Computed values

PBEsol on HSE06 geometries run on ZrSiO4 (I41/amd), F on O's site next to interstitial H, charge -1, spin 1/2, about C1 symmetry finished: N↑ − N↓ summed over all F atoms = 0.02 electrons, N↑ − N↓ summed over all H atoms = 0.04 electrons, N↑ − N↓ summed over all O atoms = 0.18 electrons, N↑ − N↓ summed over all Si atoms = 0.04 electrons, N↑ − N↓ summed over all Zr atoms = 0.72 electrons
HSE06-D3(BJ)//r2SCAN+rVV10 run on bare bixbyite-type Y2O3(111), reaction Y* + 3 CH3SH(g) → Y vacancy holding 3 H + Y(SCH3)3(g) at a top Y atom (originally bonded to 5 O), A = 1.94 nm² per surface cell (remark: r2SCAN+rVV10 missed its lab check on which materials etch) finished: net reaction energy per atom removed = 2.37 eV
RPBE//r2SCAN+rVV10 run on InP(110) surface carrying 4.1 adsorbed bromine atoms per nm², with no adsorbates beforehand, removal of one surface atom as InBr3(g), A = 1.47 nm² per surface cell (remark: not checked against measurements; a rebuilt layer, which a real surface needn't reach; an upper bound) finished: ΔE_rem (minimum over sites found, any ligands supplied by the surface) = 2.13 eV
BEEF-vdW on rev-vdW-DF2 geometries run on pristine Ni(111), ordered monolayer of the phosphonic acid C6H7O3P (R-PO(OH)2 → RPO3H* + ½ H2, R = phenyl), molecular coverage 3.21 nm⁻², 1 per periodic cell (remark: this kind of calculation missed its lab check; such changes were mostly too negative) finished: coating-induced work function change = -1.46 eV
HSEsol run on quartz (SiO2) (P3_221, #154), aluminum substituting for silicon paired with an interstitial hydrogen atom (Al_{Si}–H_{i}), most stable configuration of each charge state (remark: the supercell may bias an open shell's anisotropy; not checked against measurements) finished: min eig(Pij), elastic dipole tensor, q = +1, EF − E_VBM = 0 (positive for expansion) = -2.5 eV, middle of the three eigenvalues of the elastic dipole P, charge state q = +1, Fermi level pinned at the VBM, P > 0 for expansion = 3.5 eV, largest elastic dipole eigenvalue at charge +1, Fermi energy at the valence-band maximum (positive if the lattice expands) = 5.9 eV
r2SCAN run on amorphous In-Ga-Zn oxide (In:Ga:Zn = 10:1:1), In atom (bonded to 5 O at 2.11 to 2.17 Å), defect-free, quenched sample 6 (remark: such values missed their lab check, which had only other elements; a learned potential made the glass) finished: C_Q (e²qQ/h) of ¹¹⁵In = 251 MHz, EFG asymmetry parameter η = 0.25
BEEF-vdW on rev-vdW-DF2 geometries run on alpha-phase Al2O3 with a clean exposed (1-102) plane, ordered monolayer of the carboxylic acid C7H6O2 (R-COOH → RCOO* + H*, R = phenyl, H* on a surface anion), molecular coverage 2.74 nm⁻², 2 per periodic cell (remark: this kind of calculation missed its lab check; such changes were mostly too negative) finished: ΔΦ (vacuum level shift, no band bending) = -1.04 eV
r2SCAN run on interstitial H in amorphous In-Ga-Zn-O with an In:Ga:Zn atomic ratio of 1:2:1, 171-atom cell, configuration 3 (remark: a learned potential made the glass; the activation energy is too high, to judge by measurements) finished: migration energy for long-range transport measured from the global-minimum site, charge state +1 = 1.29 eV
LAK on r2SCAN geometries run on amorphous indium gallium oxide with an atomic In:Ga ratio of 2:1, O atom (bonded to 3 In and 1 Ga; 2.55 Å from the defect) at an O vacancy (charge 0; the missing O was bonded to 3 In and 1 Ga; nearest metals In at 2.0 Å, In at 2.1 Å, In at 2.1 Å, Ga at 2.3 Å and Ga at 4.0 Å) (remark: such values missed their lab check; a learned potential made the glass; it may ionize in a larger cell) finished: ¹⁷O quadrupole coupling constant (C_Q) = 2.71 MHz
HSE06 run on 4H-SiC (P63mc), As on Si's site next to vanadium (V, which isn't a vacancy) on Si's site, 4H polytype, charge +1, spin 1/2, on the hexagonal site of Si and the quasi-cubic site of Si, about Cs symmetry, nucleus: As with 4 C at 1.91 to 1.93 Å, part of the defect, 3.17 Å from the atom with the most spin (remark: the isotropic part lacks core polarization; in a test radical the isotropic part was over 25% off the all-electron value) finished: A_iso(⁷⁵As) = 123 MHz, ⁷⁵As anisotropic hyperfine constant b (A∥ = a + 2b) = 6.73 MHz
rev-vdW-DF2//r2SCAN+rVV10 run on LaF3 (0001), ligand transfer F* + Al(C2H5)3 → C2H5* + AlF(C2H5)2, which hands C2H5 to a top La atom (originally bonded to 9 F), A = 1.33 nm² per surface cell (remark: r2SCAN+rVV10 missed its lab check on barriers; a higher saddle may lie on the way; a lower path may exist) finished: forward activation barrier starting from the adsorbed reactant = 1.54 eV, ΔETS (relative to the separated reactants) = 0.19 eV, transition-state energy relative to the adsorbed products = 0.38 eV, effective activation energy Ea,eff (largest uphill climb from any state to a later one, desorption included) = 2.20 eV
r2SCAN+rVV10 on rescaled rev-vdW-DF2 geometries run on Nb-substituted tetragonal MoSi2(110) (one Mo site, 0.1 Å below the Mo/Si-terminated surface) (remark: the same calculation in rev-vdW-DF2 missed its lab check on pure metals) finished: E_f(Nb_Mo) with respect to solid Nb and Mo = -0.15 eV, energy change on moving the impurity to this site from an equivalent site 4.6 Å below the surface = -0.39 eV
r2SCAN run on rhombohedral BaTiO3, tin substituting for titanium (Sn_{Ti}) finished: shortest Sn–O separation, defect charge 0 = 2.05 angstrom, tin displacement from the lattice site in the 0 charge state = 0.11 angstrom
LAK on r2SCAN geometries run on amorphous gallium zinc oxide with an atomic Ga:Zn ratio of 1:5, Ga atom (bonded to 4 O; 3.76 Å from the defect) at interstitial H (charge +1; as a hydroxyl; nearest metals Zn at 2.4 Å, Ga at 2.5 Å, Zn at 2.6 Å, Ga at 2.6 Å and Zn at 2.8 Å) (remark: such values missed their lab check; a learned potential made the glass) finished: ⁷¹Ga quadrupole coupling constant (C_Q) = 27.3 MHz
r2SCAN on r2SCAN+rVV10 geometries run on amorphous SiBCN with 8 at.% H (Si28B24N54C8H10 model), reaction Si-N + HBr → Si-Br + H-N of one molecule with one Si-N bond, for one typical Si–N bond of length 1.67 Å, Si bound to 3 N and 1 C, departing N bound to 3 Si, Si–N–Si angles of 124° and 140° to this bond (remark: not checked against measurements; the glass is a bond-switching model; other bonds change too; this glass's gap and easiest reactions may be those of defects) finished: reactant complex energy with respect to the isolated molecule and the empty glass = 7.05 eV
r2SCAN run on amorphous InGaZnO4 quenched at 270 K/ps, In atom (bonded to 6 O; 3.83 Å from the defect) at an O vacancy with one H 4.0 Å away (charge -1; as H on metal; the missing O was bonded to 2 In and 1 Ga; the metals nearest to the vacant site are Zn at 1.7 Å, In at 2.0 Å, In at 2.5 Å, Zn at 3.0 Å and Ga at 3.5 Å) (remark: not checked against measurements; a learned potential made the glass; it may ionize in a larger cell; metals trap two of the electrons, and in HSE06 such forms are almost never as stable as charge +1; without the cell's charged background, about 0.2 eV higher per unit of positive charge; with the core hole its sign may differ) finished: In 1s binding energy shift in the initial-state approximation, relative to the In mean in the pristine film = -0.19 eV, initial-state indium 1s core-electron binding energy minus that of the same atom without the defect = -0.11 eV
LAK on r2SCAN geometries run on amorphous indium gallium zinc oxide with an atomic ratio of In:Ga:Zn = 1:4:1, O atom (bonded to 1 Ga and 2 Zn; 2.79 Å from the defect) at an O vacancy holding one H (charge +1; as H on metal; the missing O was bonded to 1 In, 1 Ga and 1 Zn; nearest metals Ga at 2.1 Å, Zn at 2.1 Å, In at 2.7 Å, Ga at 2.7 Å and Zn at 3.1 Å) (remark: such values missed their lab check; a learned potential made the glass) finished: ¹⁷O quadrupole coupling constant (C_Q) = 3.05 MHz
LAK ΔSCF on r2SCAN geometries run on amorphous In-Zn oxide (In:Zn = 1:2), O atom (neighbours Zn at 2.03 Å (which has 4 O), In at 2.09 Å (4 O), In at 2.11 Å (5 O); 2.53 Å from the defect) at an O vacancy holding one H (charge +1; as H on metal; the missing O was bonded to 2 In and 1 Zn; nearest metals Zn at 1.8 Å, In at 2.0 Å, In at 2.3 Å, In at 3.2 Å and Zn at 3.5 Å) (remark: not checked against measurements; a learned potential made the glass; without the cell's charged background, about 0.2 eV higher per unit of positive charge) finished: O 1s BE shift vs. mean O BE of the defect-free film = 0.38 eV
r2SCAN+rVV10 run on hydroxylated anatase TiO2(001) surface (4.7 terminal OH/nm²), Si atom (bonded to 3 H and N, and to O of the surface) of intact adsorbed trisilylamine, coverage 0.78 × 10¹⁴ cm⁻² (remark: the real surface's full reconstruction is left out) finished: shortest Si-H bond distance = 1.48 angstrom, length of the longest silicon–hydrogen bond = 1.66 angstrom, d_Si-N = 1.91 angstrom, adsorbate–substrate bond distance d(Si–O) = 1.68 angstrom, height above the topmost non-hydrogen atom of the adsorbate-free surface = 0.6 angstrom
RPBE-D3//r2SCAN+rVV10 run on acetic acid adsorbed on Si(111), with one F on each top Si atom, coverage 0.87 per nm², intact (remark: not checked against measurements; an idealized termination) finished: electronic adsorption energy ΔE_ads, exothermic negative = -0.32 eV
HISS run on O vacancy with added N near the interface of HfO2/SiO2 on Si0.75Ge0.25(001) strained to Si, distance to interface 1: 0.1 Å, in the a-SiO2 that adjoins the (001)-oriented top surface of Si0.75Ge0.25 there (remark: one site in one model; one charge is only metastable; the same calculation in HSE06 missed its lab check) finished: +1/0 CTL relative to the Si0.75Ge0.25 VBM = -0.32 eV
r2SCAN+rVV10 run on pristine TiN (100) facet, surface N atom (bonded to 5 Ti, and to Si of the adsorbate; 0.1 Å above the adsorbate-free surface's top heavy atom) beside the adsorbed product of the step SiCl3* → SiCl2* + Cl* (earlier: Si2Cl6 dissociates at its bond to SiCl3; SiCl3 = trichlorosilyl), coverage 0.86 × 10¹⁴ cm⁻² (remark: the program warned about the relaxation's electronic state; the product may have lower forms) finished: shortest N-Ti bond distance = 2.18 angstrom, length of the longest nitrogen–titanium bond = 2.31 angstrom, N(surface)-Si(adsorbate) bond distance = 1.82 angstrom
ωB97M-V/SMD//B3LYP-D4 run on intermediate in the aqueous cleavage of the Si-O bond of Si-OH at a corner of the cube Si8O12, whose other corners bear H (a cluster model of SiO2) by water (helped by H3PO4), 3 further explicit waters, etchant at 1 mol/L, associative path; at this point: adduct (remark: a structure keeps a stray imaginary mode) finished: Wiberg bond order (WBO) of the silicon–oxygen bond to the leaving group = 0.37, IAO atomic charge at the Si centre = 1.88 e, IAO charge q(O) of the leaving atom = -0.71 e
r2SCAN+rVV10//rev-vdW-DF2 run on cyclo[C(CH2CH3)CH2CH2CH2CH2] adsorbed on Rh(100) (remark: the same calculation in rev-vdW-DF2 missed its lab check) finished: formation energy ΔEf with respect to gaseous CH4 and H2 = 4.70 eV